DFT results

PBEsol predicts that Li1 Na2 O6 Rh3 in No. 12 has an average bond length from Na to its 6 closest atoms of 2.323 Å and an average bond length from Li to its 6 closest atoms of 2.290 Å.